We ran PBE0-D3(BJ)//ωB97X-D3(BJ) on the gas-phase dissociative electron attachment e⁻ + LaMe → La⁻ + CH3 (remark: not checked against measurements; an atom's spin-orbit lowering may be too small) and found that its thermochemical threshold energy at 0 K is 2.21 eV. We ran ωB97M-V//ωB97X-D3(BJ) on electron-impact ion-pair formation from gas-phase AsOCl2 giving AsOCl⁺ and Cl⁻ (remark: not checked against measurements) and found that its thermochemical threshold energy at 0 K is 8.33 eV. We ran ωB97M-V//ωB97X-D3(BJ) on the gas-phase dissociative ionization e⁻ + GeCl3(NEt2) → GeCl3⁺ + NEt2 + 2 e⁻ (remark: not checked against measurements) and found that its thermochemical threshold energy at 0 K is 11.51 eV. We ran ωB97M-V//ωB97X-D3(BJ) on dissociative ionization of gaseous SiF2ClBr into SiF2Br + Cl⁺ + 2 e⁻ by electron impact (remark: not checked against measurements) and found that its thermochemical threshold energy at 0 K is 17.91 eV. We ran r²SCAN-D4//ωB97X-D3(BJ) on the gas-phase dissociative ionization e⁻ + BMeCl2 → BMeCl + Cl⁺ + 2 e⁻ (remark: not checked against measurements) and found that its thermochemical threshold energy at 0 K is 18.11 eV. When the gas-phase dissociative electron attachment e⁻ + InMe(iPr) → In(iPr)⁻ + CH3 is calculated with CCSD(T)//ωB97X-D3(BJ) (remark: not checked against measurements), the thermochemical threshold energy at 0 K is 0.84 eV. We ran ωB97M-V//ωB97X-D3(BJ) on the gas-phase ion-pair formation e⁻ + Si3Cl8 → Si(SiCl3)Cl2⁺ + SiCl3⁻ + e⁻ (parent molecule: octachlorotrisilane) (remark: not checked against measurements) and found that its thermochemical threshold energy at 0 K is 7.67 eV. When dissociative ionization of gaseous ZnCl(OSiH3) into Zn(OSiH3) + Cl⁺ + 2 e⁻ by electron impact is calculated with CCSD(T)//ωB97X-D3(BJ) (remark: not checked against measurements), the thermochemical threshold energy at 0 K is 17.42 eV.